Computed values

vitreous TiSi2O6, reaction Si-O + H2O → Si-OH + H-O of one molecule with one Si-O bond, averaged over 3 representative bonds by r²SCAN+rVV10 (remark: barely checked against measurements; a learned potential made the glass; probably about 0.2 eV too low, to judge by coupled cluster on molecules; the search is unsure in glasses with a metal; at some sites the attacked bond doesn't fully break; at some sites a higher saddle may lie on the way; at some sites it includes the molecule's move from another atom, where it may react more easily) -> activation barrier (from the molecule's lowest state beside the bond) 1.75 eV
NH2/NH-terminated β-Si3N4(0001) (6.0 and 6.0 nm⁻², respectively), etch step (*N)HfF3 + HCl(g) → *NH + HfClF3(g) (HCl breaking the last Hf-N back bond; once the site has reacted with 2 HF; Hf in place of the reacting Si atom; the site also has a dative bond to *NH2), 1.50 nm² supercell by ωB97M-V//r²SCAN+rVV10 (remark: r2SCAN+rVV10 missed its lab check on barriers; a higher saddle may lie on the way) -> activation barrier (from the adsorbed state) 1.85 eV, transition-state energy (relative to the separated reactants) 0.84 eV, reverse barrier (from the adsorbed products) 2.41 eV, overall barrier (largest rise from any state to a later one, desorption included) 2.33 eV
otherwise hydrogen-covered, 2×1-reconstructed (001) surface of silicon, reaction Br* + H* → HBr(g) (recombinative desorption) at facing atoms of two dimer rows (Si-Br and Si-H), cell area 2.36 nm² by r²SCAN+rVV10 (remark: this method missed its lab check on barriers; no saddle was found) -> activation barrier 3.28 eV
(101)-oriented alpha-cristobalite SiO2 with a silanol number of 4.9 OH/nm2 (all single silanols), reaction O-H* + Ti(C5Me5)(OMe)3 → O-Ti(C5Me5)(OMe)2* + MeOH (first ligand exchange), cell area 1.63 nm² by HSE06-D3(BJ)//r²SCAN+rVV10 (remark: r2SCAN+rVV10 missed its lab check on barriers) -> activation barrier (from the adsorbed state) 0.39 eV, transition-state energy (relative to the separated reactants) -0.95 eV, reverse barrier (from the adsorbed products) 0.64 eV, overall barrier (largest rise from any state to a later one, desorption included) 0.39 eV
MgO(100) at zero adsorbate coverage, ligand transfer O* + SOF2 → O-SOF* + F*, which hands F to a top Mg atom (originally bonded to 5 O), 1.41 nm² supercell by RPBE//r²SCAN+rVV10 (remark: not checked against measurements; other bonds change too; the saddle may be that of another motion) -> activation barrier (from the adsorbed state) 1.02 eV, transition-state energy (relative to the separated reactants) 0.27 eV
2×1-reconstructed Ge(100) with each dimer atom terminated by one H, reaction Ge-H* + InMe3 → Ge-Me* + InHMe2 (ligand's swap with surface hydrogen), 1.28 nm² supercell by ωB97M-V//r²SCAN+rVV10 (remark: not checked against measurements) -> activation barrier (from the adsorbed state) 1.49 eV, transition-state energy (relative to the separated reactants) 0.89 eV, reverse barrier (from the adsorbed products) 1.51 eV, overall barrier (largest rise from any state to a later one, desorption included) 1.49 eV
clean (2×2)-reconstructed InAs(111)B surface, reaction Al(CH3)3(g) → Al(CH3)2* + CH3* (dissociative adsorption) at two atoms of one trimer (bare As and bare As), 1.92 nm² supercell by rev-vdW-DF2//r²SCAN+rVV10 (remark: r2SCAN+rVV10 missed its lab check on barriers) -> activation barrier (from the adsorbed state) 1.23 eV, transition-state energy (relative to the separated reactants) 0.62 eV, overall barrier (largest rise from any state to a later one) 1.23 eV
five-coordinate site of ScF3(100), ligand transfer F* + SnCl4 → Cl* + SnFCl3, which hands Cl to a top Sc atom (originally bonded to 5 F), 1.62 nm² supercell by rev-vdW-DF2//r²SCAN+rVV10 (remark: r2SCAN+rVV10 missed its lab check on barriers; no saddle was found) -> activation barrier (from the adsorbed state) 1.63 eV, overall barrier (largest rise from any state to a later one, desorption included) 1.63 eV
pristine monoclinic HfO2(001), etch step *HfF2 + HF(g) → *HfF2-F + H (on 1 O), where F is shared with Hf (HF splitting its H-F bond; once the site has reacted with 2 HF), 1.06 nm² supercell by RPBE//r²SCAN+rVV10 (remark: not checked against measurements; a barrierless path may exist; a higher saddle may lie on the way; a lower path may exist; the saddle covers only a later part of the step; the saddle may be that of another motion; the surface is metastable, as it has a lower form) -> activation barrier (from the adsorbed state) 0.14 eV, transition-state energy (relative to the separated reactants) 0.08 eV
β2(2×4) reconstruction of otherwise bare GaAs(001), reaction AsH2C(CH3)3(g) + Cl* → AsHC(CH3)3* + HCl(g) (exchange with a surface group; the molecule's H atom bonds to the surface group's Cl atom, and the rest of the molecule stays on the surface) at a surface Ga atom at the trench's edge, H adsorbed on a neighbouring As atom, 2.55 nm² slab cell by ωB97M-V//r²SCAN+rVV10 (remark: not checked against measurements; a higher saddle may lie on the way; a lower path may exist; the barrier may be largely the molecule's release from another site) -> activation barrier (from the adsorbed state) 2.49 eV, transition-state energy (relative to the separated reactants) 1.29 eV, reverse barrier (from the adsorbed products) 1.54 eV
4H-SiC(000-1), with one H on each top C atom, etch step (*Si)3CH + H(g) → (*Si)2CH2 + *Si• (H• breaking the C-Si back bond, from the C side), 0.98 nm² cell by HSE06-D3(BJ)//r²SCAN+rVV10 with a ωB97M-V cluster correction (remark: r2SCAN+rVV10 missed its lab check on barriers; a lower path may exist; on the hexagonally stacked one of this polytype's two terraces; semilocal DFT tends to lower or remove radicals' barriers) -> activation barrier (from the adsorbed state) 1.29 eV, transition-state energy (relative to the separated reactants) 1.33 eV, reverse barrier 0.74 eV, overall barrier (largest rise from any state to a later one) 1.33 eV
clean InP(110), reaction CBr4(g) → CBr3* + Br* (dissociative adsorption; CBr3 goes to the P atom and Br to the In atom) at two top atoms that face each other across a trough (bare In and bare P), 1.47 nm² cell by r²SCAN+rVV10 (remark: this method missed its lab check on barriers) -> activation barrier (from the adsorbed state) 0.52 eV, transition-state energy (relative to the separated reactants) -0.23 eV, overall barrier (largest rise from any state to a later one) 0.52 eV